Calculations on the As-H pair (As_C–Hᵢ) in diamond (carbon) (N↑ − N↓ equivalent to 1 μB at q = +1 and 0 μB at q = 0, higher-lying local minimum at q = 0) with HSE06 (remark: the pair isn't bound at some charges; such values missed their lab check) yield a free-to-bound emission linewidth at 0 K (electron capture in charge state +1) of 0.36 eV and an emission bandwidth at 0 K for hole capture by a center of charge 0 of 0.30 eV.